compound & symmetry & case & theory & remark & result & expt. \\
\hline
chalcopyrite CuGaSe2 & - & (110) facet, 17.7 Å slab & PBEsol & - & ⟨dNN⟩ 2.373 Å; distance between the top and bottom atomic planes of the slab 16.48 Å; shortest interatomic distance 2.303 Å & - \\
YScInN3 & - & (010) film, about 7 Å thick (on the ordered crystal's own axes) & PBE & - & CBM depth below vacuum 2.7 eV & - \\
TiCl3 & - & two-dimensional crystal & SCAN & - & highest spin magnetic moment among all atomic sites 0.880 μ_B & - \\
rhombohedral GeTe & - & - & PBEsol & - & lattice parameter along the a axis 4.157 Å; unit cell dimension c 10.44 Å & a = 4.19, c = 10.6 Å (rhombohedrally distorted NaCl type) \\
NaCl-type TlBr & - & (110) facet, 18.6 Å slab & PBEsol & - & IP 5.2 eV & - \\
rutile-type MnF2 & - & Fe on the Mn site (FeMn), substituted fraction x = 1/8 & r²SCAN & - & net spin magnetization integrated over the cell 1 μ_B; highest spin magnetic moment among all atomic sites 4.215 μ_B & - \\
Ge2SSe & Pmc21 & two-dimensional crystal, 3 layers thick & LDA & doubtful & CBM depth below vacuum 3.8 eV & - \\
Hf2TiC3 & Immm & (010) facet, 9.0 Å slab & PBE & - & workfunction 4.1 eV & - \\